Computed values

formula & symmetry & theory & longitudinal modulus used as AMSET input [GPa] \\
\hline
HfTeSe4 & P2/m & strained cells' stresses (r2SCAN+rVV10) & 60 \\